{"compound": "Mo9Ta", "space_group": "#11", "method": "r²SCAN", "electrons per atom (filled shells, Ta 5d)": 3.9, "band centre from the Fermi level (filled shells, Ta 5d) [eV]": -2.62, "electrons per atom (filled shells, Mo 4d)": 5.2, "band centre from the Fermi level (filled shells, Mo 4d) [eV]": -2.85}
{"compound": "Na3YB2O6", "space_group": "#14", "method": "r²SCAN", "electrons per atom (filled shells, Y 4d)": 1.2, "band centre from the valence band top (filled shells, Y 4d) [eV]": -3.06, "electrons per atom (filled shells, B 2p)": 1.1, "band centre from the valence band top (filled shells, B 2p) [eV]": -4.13, "electrons per atom (filled shells, O 2p)": 5.0, "band centre from the valence band top (filled shells, O 2p) [eV]": -2.47}
{"compound": "NiThSi3", "space_group": "#65", "method": "r²SCAN", "electrons per atom (filled shells, Si 3p)": 2.7, "band centre from the Fermi level (filled shells, Si 3p) [eV]": -3.93}
{"compound": "TiCrIrGa", "space_group": "F-43m", "method": "r²SCAN", "electrons per atom (filled shells, Ga 4s)": 1.2, "band centre from the Fermi level (filled shells, Ga 4s) [eV]": -8.16, "electrons per atom (filled shells, Ga 4p)": 2.6, "band centre from the Fermi level (filled shells, Ga 4p) [eV]": -4.23}
{"compound": "Pt2Al3", "space_group": "P-3m1", "method": "r²SCAN", "electrons per atom (filled shells, Pt 5d)": 9.0, "band centre from the Fermi level (filled shells, Pt 5d) [eV]": -4.48, "electrons per atom (filled shells, Al 3p)": 2.1, "band centre from the Fermi level (filled shells, Al 3p) [eV]": -4.32}
{"compound": "Ba3ScTi2O8", "space_group": "P-3m1", "method": "r2SCAN+U", "electrons per atom (filled shells, Ba 5p)": 5.9, "band centre from the Fermi level (filled shells, Ba 5p) [eV]": -15.03, "electrons per atom (filled shells, Sc 3d)": 1.3, "band centre from the Fermi level (filled shells, Sc 3d) [eV]": -5.81, "electrons per atom (filled shells, Ti 3d)": 2.2, "band centre from the Fermi level (filled shells, Ti 3d) [eV]": -6.13}
{"compound": "La3RhGe", "space_group": "Pnma", "method": "r²SCAN", "electrons per atom (filled shells, La 5d)": 2.1, "band centre from the Fermi level (filled shells, La 5d) [eV]": -1.81, "electrons per atom (filled shells, La 4f)": 0.2, "band centre from the Fermi level (filled shells, La 4f) [eV]": -1.65, "electrons per atom (filled shells, Rh 4d)": 8.3, "band centre from the Fermi level (filled shells, Rh 4d) [eV]": -2.65}
{"compound": "Co2TiZr2Sc", "space_group": "#72", "method": "r²SCAN", "electrons per atom (filled shells, Sc 3d)": 2.0, "band centre from the Fermi level (filled shells, Sc 3d) [eV]": -1.56, "electrons per atom (filled shells, Zr 4d)": 3.2, "band centre from the Fermi level (filled shells, Zr 4d) [eV]": -1.68, "electrons per atom (filled shells, Ti 3d)": 2.9, "band centre from the Fermi level (filled shells, Ti 3d) [eV]": -1.71}
{"compound": "NiY4Se2S", "space_group": "#10", "method": "r²SCAN", "electrons per atom (filled shells, Y 4d)": 2.1, "band centre from the Fermi level (filled shells, Y 4d) [eV]": -2.89, "electrons per atom (filled shells, Ni 3d)": 8.9, "band centre from the Fermi level (filled shells, Ni 3d) [eV]": -1.99, "electrons per atom (filled shells, Se 4p)": 4.7, "band centre from the Fermi level (filled shells, Se 4p) [eV]": -4.51}
{"compound": "CuAgCs2Br4Cl2", "space_group": "#139", "method": "r2SCAN+U+rVV10", "electrons per atom (filled shells, Br 4p)": 5.5, "band centre from the Fermi level (filled shells, Br 4p) [eV]": -2.10, "electrons per atom (filled shells, Cl 3p)": 5.6, "band centre from the Fermi level (filled shells, Cl 3p) [eV]": -2.03}
{"compound": "AlPd3Mn2", "space_group": "#10", "method": "r²SCAN", "electrons per atom (filled shells, Mn 3d)": 5.4, "band centre from the Fermi level (filled shells, Mn 3d) [eV]": -3.66, "electrons per atom (filled shells, Pd 4d)": 9.4, "band centre from the Fermi level (filled shells, Pd 4d) [eV]": -3.85, "electrons per atom (filled shells, Al 3p)": 2.4, "band centre from the Fermi level (filled shells, Al 3p) [eV]": -3.98}
{"compound": "NaBaP3O6N3H3", "space_group": "C2/m", "method": "r²SCAN", "electrons per atom (filled shells, Ba 5p)": 5.9, "band centre from the valence band top (filled shells, Ba 5p) [eV]": -10.52, "electrons per atom (filled shells, P 3p)": 1.2, "band centre from the valence band top (filled shells, P 3p) [eV]": -5.82, "electrons per atom (filled shells, O 2p)": 5.1, "band centre from the valence band top (filled shells, O 2p) [eV]": -2.73}
{"compound": "sodium gallium hydride", "space_group": "#63", "method": "r²SCAN", "electrons per atom (filled shells, Ga 4s)": 0.9, "band centre from the valence band top (filled shells, Ga 4s) [eV]": -5.52, "electrons per atom (filled shells, Ga 4p)": 2.1, "band centre from the valence band top (filled shells, Ga 4p) [eV]": -1.00, "electrons per atom (filled shells, H 1s)": 1.2, "band centre from the valence band top (filled shells, H 1s) [eV]": -1.62}
{"compound": "Sc4SiN3", "space_group": "#194", "method": "r²SCAN", "electrons per atom (filled shells, Sc 3d)": 1.6, "band centre from the Fermi level (filled shells, Sc 3d) [eV]": -3.39, "electrons per atom (filled shells, Si 3p)": 3.0, "band centre from the Fermi level (filled shells, Si 3p) [eV]": -2.59, "electrons per atom (filled shells, N 2p)": 4.2, "band centre from the Fermi level (filled shells, N 2p) [eV]": -3.93}
{"compound": "PdRu3Y4", "space_group": "#123", "method": "r²SCAN", "electrons per atom (filled shells, Y 4d)": 2.0, "band centre from the Fermi level (filled shells, Y 4d) [eV]": -1.90, "electrons per atom (filled shells, Ru 4d)": 7.5, "band centre from the Fermi level (filled shells, Ru 4d) [eV]": -1.42, "electrons per atom (filled shells, Pd 4d)": 9.3, "band centre from the Fermi level (filled shells, Pd 4d) [eV]": -3.30}
{"compound": "Ca2Ni3PtSn4", "space_group": "P-4m2", "method": "r²SCAN", "electrons per atom (filled shells, Sn 5p)": 3.1, "band centre from the Fermi level (filled shells, Sn 5p) [eV]": -3.11}
{"compound": "BaTlTeBr", "space_group": "#166", "method": "r2SCAN+rVV10", "electrons per atom (filled shells, Tl 6s)": 1.9, "band centre from the valence band top (filled shells, Tl 6s) [eV]": -4.55, "electrons per atom (filled shells, Tl 6p)": 1.1, "electrons per atom (filled shells, Ba 5p)": 6.0, "band centre from the valence band top (filled shells, Ba 5p) [eV]": -12.74, "electrons per atom (filled shells, Te 5s)": 1.8}
{"compound": "AgAsS2", "space_group": "#148", "method": "r²SCAN", "electrons per atom (filled shells, Ag 4d)": 9.9, "band centre from the valence band top (filled shells, Ag 4d) [eV]": -2.98, "electrons per atom (filled shells, As 4s)": 1.8, "band centre from the valence band top (filled shells, As 4s) [eV]": -10.54, "electrons per atom (filled shells, As 4p)": 2.8, "electrons per atom (filled shells, S 3p)": 4.6}
{"compound": "AlMg2CuSe4", "space_group": "#121", "method": "r²SCAN", "electrons per atom (filled shells, Cu 3d)": 9.8, "band centre from the valence band top (filled shells, Cu 3d) [eV]": -0.91, "electrons per atom (filled shells, Al 3p)": 1.7, "electrons per atom (filled shells, Se 4p)": 5.1, "band centre from the valence band top (filled shells, Se 4p) [eV]": -2.96}
{"compound": "AgMg4La", "space_group": "#189", "method": "r²SCAN", "electrons per atom (filled shells, La 5d)": 3.1, "band centre from the Fermi level (filled shells, La 5d) [eV]": -1.17, "electrons per atom (filled shells, La 4f)": 0.1, "band centre from the Fermi level (filled shells, La 4f) [eV]": -1.02, "electrons per atom (filled shells, Ag 4d)": 9.8, "band centre from the Fermi level (filled shells, Ag 4d) [eV]": -5.23}
{"compound": "Ti4ScTe8", "space_group": "#166", "method": "r2SCAN+rVV10", "electrons per atom (filled shells, Te 5p)": 4.5, "band centre from the Fermi level (filled shells, Te 5p) [eV]": -3.12}
{"compound": "CoMoBaP2", "space_group": "#119", "method": "r²SCAN", "electrons per atom (filled shells, Ba 5p)": 6.0, "band centre from the Fermi level (filled shells, Ba 5p) [eV]": -14.08, "electrons per atom (filled shells, Mo 4d)": 5.6, "band centre from the Fermi level (filled shells, Mo 4d) [eV]": -2.82, "electrons per atom (filled shells, Co 3d)": 7.9, "band centre from the Fermi level (filled shells, Co 3d) [eV]": -2.15}
{"compound": "MgPt3Zn2", "space_group": "P4/mmm", "method": "r²SCAN", "electrons per atom (filled shells, Pt 5d)": 9.3, "band centre from the Fermi level (filled shells, Pt 5d) [eV]": -3.33, "electrons per atom (filled shells, Zn 3d)": 10, "band centre from the Fermi level (filled shells, Zn 3d) [eV]": -7.38}
{"compound": "CuSbOS", "space_group": "#129", "method": "r²SCAN", "electrons per atom (filled shells, O 2p)": 4.9, "band centre from the valence band top (filled shells, O 2p) [eV]": -5.89, "electrons per atom (filled shells, S 3p)": 4.9, "band centre from the valence band top (filled shells, S 3p) [eV]": -3.93}